Simulation summary

- an isolated pair of neutral S and Se atoms, lowest electronic state found, classical scattering by the repulsive part of the potential, by centre-of-mass energy: scalar-relativistic LDA (remark: not checked against measurements) diffusion cross-section Q⁽¹⁾ at E = 100 eV 3.61 Å², diffusion cross-section Q⁽¹⁾ at E = 300 eV 2.11 Å², diffusion cross-section Q⁽¹⁾ at E = 1000 eV 1.05 Å², diffusion cross-section Q⁽¹⁾ at E = 3000 eV 0.498 Å²
- surface reaction SiF* + H* → HF* + Si* on the Mo(110) surface: optB88-vdW//rev-vdW-DF2 (remark: the same calculation in rev-vdW-DF2 missed its lab check) transition-state energy relative to the separately adsorbed reactants 2.60 eV
- TiO2 with a rutile-type crystal structure, (110) film clamped to the lattice of RuO2, space group Cmm2, the ideal rutile cell's axes a ≤ b: DFT-PBEsol (remark: the same calculation in PBEsol on the r2SCAN+rVV10 structure missed its lab check) ion-clamped dielectric constant in the a direction 7.37, bb component of the electronic dielectric tensor 7.37, optical-frequency dielectric constant for E ∥ c 7.70
- m-HfO2, Co interstitial (Co_i), charge +1, spin 1, about Ci symmetry, nucleus: O with 4 Hf at 2.17 to 2.27 Å, 2.61 Å from the atom with the most spin, mean of 2 alike: PBEsol on HSE06 geometries isotropic ¹⁷O HFCC -7.56 MHz, anisotropic part b of the ¹⁷O hyperfine interaction (A∥ = a_iso + 2b) -2.41 MHz, electric quadrupole interaction constant eQV_zz/h of O-17 1.17 MHz, net spin within the atom's Voronoi cell 0.025 electrons
- wurtzite-structure AlN with 50% of its cation sites occupied by Sc, (0001) film, in-plane biaxial strain 0%, a single quasi-random Al24Sc24N48 configuration: HSE06 on r²SCAN+rVV10 geometries (remark: this method missed its lab check) calculated VBM–CBM gap (counting any defect levels) 3.60 eV
- hexagonal VSi2 in P6_222, hexagonal, freestanding 0.21 nm (0001) film, conduction along [10-10] at 300 K, thickness of 1 atomic plane: PBEsol on rescaled r²SCAN geometries (remark: not checked against measurements) ballistic conductance per unit width at E − EF = -0.2 eV 4.62 G₀/nm, ballistic conductance per unit width at E − EF = -0.1 eV 4.27 G₀/nm, ballistic conductance per unit width at E − EF = +0.1 eV 3.12 G₀/nm, ballistic conductance per unit width at E − EF = +0.2 eV 3.38 G₀/nm
- underdense amorphous InGaZnO4 of density 5.53 g/cm³, Zn atom (bonded to 4 O; 3.32 Å from the defect) at an O vacancy holding two H (charge 0; as two H on metals; the missing O was bonded to 1 Ga and 2 Zn; nearest metals Zn at 1.7 Å, Ga at 2.2 Å, Zn at 2.6 Å, Zn at 3.3 Å and Ga at 3.7 Å): DFT (r2SCAN) (remark: such values missed their lab check; a learned potential made the glass; includes a lasting rearrangement of the glass) ⁶⁷Zn NQCC (C_Q) 28.1 MHz, EFG asymmetry parameter η 0.85
- bare Cu(111) slab, RuO4 adsorbed on a full inhibitor layer of acetic acid (bound by AcOH → C2H3O2* + ½ H2; 6.7 per nm²), surface cell area 1.48 nm², p = 10 Pa: transition-state theory on rev-vdW-DF2//r²SCAN+rVV10 (remark: not checked against measurements; the adsorbed precursor is ionized, so this holds only at about one per cell; with estimated vibrations) log10 of the equilibrium fractional coverage by the intact molecule at 250 °C, ignoring reactions -5.2
- Al on Hf's site in a stack of monoclinic HfO2(010) between TiN(001) electrodes with 3.7 more O per nm², in m-HfO2, 3.3 Å from the outermost atomic plane of the electrode at interface 1, coordinated by 6 O, 9.4×10¹³ cm⁻²: DFT (r2SCAN) (remark: one site in one model) Bader electron transfer from the defect to the electrode -0.38, Al–O bond length, the shortest bond of the Al atom 1.8 angstrom, Q_Bader(Al) 2.59 e
- reaction of HF with Si(OH)3–OSiH3 (model compound for SiO2) that cleaves the Si–O linkage in aqueous solution, 1 further explicit water, etchant at 1 mol/L, associative path: ωB97M-V/SMD//B3LYP-D4 (remark: this method missed its lab check) Δ‡G at 25 °C (greatest increase from the reactants or any preceding local minimum) 73.0 kJ/mol, log10 k (Eyring, per bond, k in s⁻¹, 25 °C, 1 M etchant) 0.0, per-bond log_10(k_TST/L mol⁻¹ s⁻¹) at 25 °C in the dilute limit 0.0
- ZnCl2(100) (δ polymorph), reaction Zn* + 2 Cl* + 2 Hacac(g) → Zn vacancy + Zn(acac)2(g) + 2 HCl(g) at a top Zn atom (originally bonded to 4 Cl), lateral cell area of 1.82 nm²: rev-vdW-DF2//r²SCAN+rVV10 (remark: r2SCAN+rVV10 missed its lab check on which materials etch) overall reaction energy per removed atom 2.64 eV
- one Mn atom on free-standing monolayer 1T-SnS2 with one S vacancy in the upper face: RPBE on r²SCAN+rVV10 geometries (remark: the same calculation in r2SCAN+rVV10 missed its lab check) energy at the top of the pass-through barrier, relative to the atom far from the sheet -2.76 eV, saddle-point energy for permeation through the sheet, relative to an adatom on the pristine sheet 0.07 eV
- a free-standing (100) film of 6 cation layers cut from non-polar orthorhombic (Pbcn) Hf0.5Zr0.5O2, indexed on a 4.9 × 5.7 × 5.2 Å cell, Hf and Zr in alternate planes, with 1 H2O taken up on each face per 30 Å² cell: r²SCAN+rVV10 (remark: not checked against measurements) surface stress along the 5.21 Å cell edge (tensile positive) 1.24 N/m, surface stress f⊥ (perpendicular to the 5.21 Å cell edge, positive for tension) 2.17 N/m, shear surface stress along the 5.21 Å cell edge (absolute value) 0.93 N/m
- CHCHCHCH adsorbed on Si-terminated tetragonal MoSi2(112): rev-vdW-DF2 sum of net atomic Bader charges over the adsorbate -1.55 e, ΔΦ upon adsorption (1 adsorbate per 1.24 nm²) -0.38 eV, ω_max of the adsorbate (harmonic) 3050 1/cm
- amorphous mixed oxide of indium, gallium and zinc in the atomic proportions 2:1:1, In atom (bonded to 6 O at 2.10 to 2.23 Å), pristine, quenched model 4: HSE06 on r²SCAN geometries (remark: such values missed their lab check, which had only other elements; a learned potential made the glass; the sign means little, as η is near 1) ¹¹⁵In NMR quadrupolar coupling parameter C_Q -107 MHz
- the gas-phase ion-pair formation e⁻ + MoO2(NH2)2 → MoO(NH2)2⁺ + O⁻ + e⁻: ωB97M-V//ωB97X-D3(BJ) (remark: not checked against measurements) thermochemical threshold Eth(0 K) 12.11 eV
- Ge dangling bond (Ge_3≡Ge•) with added H near the HfO2/Ge(001) interface, at a depth of 0.4 Å in Ge, measured from interface 1 between its upper (001) face and HfO2: HISS (remark: one site in one model; shallow levels aren't counted; a lower structure may be missing) charge state stable for all Fermi levels in the Ge band gap 0.00 e
- fragmentation of surface-bound Ni(CO)3 into Ni(CO)2 and CO adsorbates on NiSi(010) (Ni and Si in the terminating layer, unit cell edges b < a < c): rev-vdW-DF2 (remark: this method missed its lab check) reaction barrier measured from the adsorbed reactant 0.14 eV
- p(2×2)-O/Ir(111) (0.25 ML, fcc hollow), Ir atom (bonded to H and 9 C) of intact adsorbed (1,3-cyclohexadiene)(methylcyclopentadienyl)iridium, adsorbate coverage of 0.98 per nm²: PBEsol ΔSCF on r²SCAN+rVV10 geometries (remark: not checked against measurements; less sure for a transition metal in a compound) core-level Ir 4f7/2 binding-energy shift (relative to Ir bonded to 9 C in gaseous Ir(MeCp)(chd), after adding the adsorbate-free surface's work function) 0.92 eV
- Si–N bond-breaking reaction between OH⁻ and a cluster mimicking silicon nitride (Si(NH2)2F-NHSiH3) under aqueous conditions, no further explicit waters, etchant at 1 mol/L, associative path: PBE0-D3(BJ)/SMD//B3LYP-D4 (remark: this method missed its lab check; with so few waters the separated reactants lie too high, so the etchant seems too reactive; ωB97M-V's Si-N barriers are far below those from measured etch rates) Δ‡G at 25 °C (greatest increase from the reactants or any preceding local minimum) 65.5 kJ/mol, log10 k (Eyring, per bond, k in s⁻¹, 25 °C, 1 M etchant) 1.3
- single Mo adatom on the Ta_0.75Al_0.25 top layer of Ta(110): RPBE (remark: not checked against measurements; the added element's arrangement is assumed) lowest hopping diffusion barrier 1.266 eV, exchange diffusion barrier with a surface atom 1.429 eV
- CH3CH(CH3)NH* → CH3CH(CH3)N* + H* on the Si-terminated NiSi2(111) surface: r²SCAN+rVV10//rev-vdW-DF2 (remark: the same calculation in rev-vdW-DF2 missed its lab check) reaction barrier measured from the adsorbed reactant 1.81 eV
- aqueous-phase scission of the germanium–silicon bond in GeH2(SiH3)-SiH3 (a molecular model for SiGe) by the F⁻ ion, 3 additional explicit water molecules, 1 M etchant, direct pathway without adduct formation: LC-ωPBE-D3(BJ)/SMD//B3LYP-D4 (remark: this method missed its lab check; the change with temperature is unreliable; ωB97M-V's barriers for Ge and SiGe are far above those from measured etch rates) log10 k (Eyring, per bond, k in s⁻¹, 80 °C, 1 M etchant) -16.3
- TiCl4(ads) on clean W(110), coverage 0.88 per nm², reacted: split into TiCl2 (on W) and 2 × Cl (on W), 2 Ti-Cl bonds opened: vdW-DF2 (remark: the same calculation in r2SCAN+rVV10 missed its lab check; other products may be lower) reactive adsorption energy relative to the gas-phase molecule (negative = exothermic) -2.36 eV